Computed values

With transition-state theory on rev-vdW-DF2//r2SCAN+rVV10, we obtain for HfCl4 adsorbed on a full inhibitor layer of aniline (bound by aniline + OH* → C6H6N* + H2O; 4.3 per nm²) on amorphous InGaZnO4 with 6.9 OH per nm² (1.16 nm² cell, gas at 10 Pa) (remark: not checked against measurements; one patch of a glass that a learned potential made; the slab has a lower form; with estimated vibrations) a base-10 logarithm of the equilibrium fractional coverage of the intact adsorbate at 250 °C, without reactions of -9.2. With r2SCAN+rVV10, we obtain for Ga-doped rocksalt AlN with 66.7% of the cation sites substituted (stress-free, one quasi-random Ga32Al16N48 cell) a volume per cation of 17.94 Å3. Calculations on the etch step (*O)3Si(SH) + H2O(g) → (*O)3Si(OH) + H2S(g) (H2O replacing SH) on OH-terminated SiO₂(101) (α-cristobalite, single silanols, 4.9 OH nm⁻²) (1.63 nm² cell) with transition-state theory on RPBE//r2SCAN+rVV10 (remark: r2SCAN+rVV10 missed its lab check on barriers; a higher saddle may lie on the way) yield a log10 of the reaction rate per free site in s⁻¹ from the gas phase at 1 Torr and 25 °C of -16.1, a log10 of the reaction rate per free site in s⁻¹ from the gas phase at 1 Torr and 250 °C of -8.4, a log10 of the reaction rate per free site in s⁻¹ from the gas phase at 1 Torr and 600 °C of -4.2, a log10(k/s⁻¹) for barrier crossing from the adsorbed state at 25 °C of -11.1, a log10(k/s⁻¹) for barrier crossing from the adsorbed state at 250 °C of -1.0 and a log10(k/s⁻¹) for barrier crossing from the adsorbed state at 600 °C of 4.3. With one-shot HSE06 on r2SCAN+rVV10 orbitals and geometries, we obtain for a freestanding (100)-oriented monoclinic HfO₂ (P21/c) thin film with a thickness of 6 cation layers (with 2 H2O taken up on each face per 27 Å² cell) (remark: this method missed its lab check; sensitive to the arrangement of H; the k-mesh can miss a band edge) a mean bulk-based ionization potential (IP) of the top and bottom surfaces of 7.90 eV. Calculations on CCHCHCHC on Mo(110) with r2SCAN+rVV10//rev-vdW-DF2 (remark: the same calculation in rev-vdW-DF2 missed its lab check) yield a formation energy relative to CH₄(g) and H₂(g) of 4.17 eV. With r2SCAN+rVV10, we obtain for H₂O on clean monoclinic ZrO₂(1̄11) (coverage 0.75 per nm², reacted: split into OH (on Zr) and H (on O), 1 O-H bond opened) (remark: other products may be lower) an E_ads for reactive adsorption from the gas phase (negative if exothermic) of -1.52 eV. With r2SCAN, we obtain for Ta diffusion along the Σ9 (221)[1-10] symmetric tilt grain boundary in fcc Cu (remark: this method missed its lab check; may depend on the cell's width) a migration energy of the Ta interstitial or interstitialcy along [11̄0] of 0.72 eV and a migration energy of the Ta interstitial or interstitialcy along [114̄] of 1.08 eV. Calculations on *RhCl(PF₃)₂ + *Zn → *Rh(PF₃)₂ + *ZnCl on Rh(111) with optB88-vdW//rev-vdW-DF2 (remark: this method puts whole depositions too far uphill) yield a ΔEr (each adsorbed species calculated separately) of 0.13 eV. Calculations on an In_Nb center in Nb (Im3̄m) with r2SCAN + defect scattering theory yield a residual resistivity per atomic percent in the dilute limit of 5.18 μΩ cm per at.%. Calculations on the B–vacancy complex in Ru (P6₃/mmc) (vacancies in equilibrium, under 1 bar each of B2H6 and H2, if no compound forms) with RPBE on rescaled r2SCAN geometries (remark: not checked against measurements) yield a log10 of the boron solubility (atoms per host atom) at 100 °C of -17.7 and a log10 of the boron solubility (atoms per host atom) at 400 °C of -6.8. With r2SCAN on r2SCAN+rVV10 geometries, we obtain for a surface Cl atom (bonded to Si; 1.7 Å below the adsorbate-free surface's top heavy atom) beside intact adsorbed RuO4 on Si(100)-(2×1) with two Cl atoms per dimer, one at each end (coverage 0.85 per nm²) (remark: at best metastable, as a reacted form is lower; a bond of the surface opens) a ground-state QTAIM charge of Cl of -0.73 e and a Bader charge on Cl in the core-hole state, including the charge of the hole of -0.09 e. Calculations on an As_N center in ordered Sc₀.₁₂₅Al₀.₈₇₅N (Cm) (an ordered alloy, on the 2a site with 4 Al neighbours at a mean 1.94 Å) with r2SCAN yield a Bader charge of the As atom in charge state +6 of 1.30 e, a Bader charge of the As atom in charge state +2 of -1.30 e and a Bader charge of the As atom in charge state 0 of -2.28 e.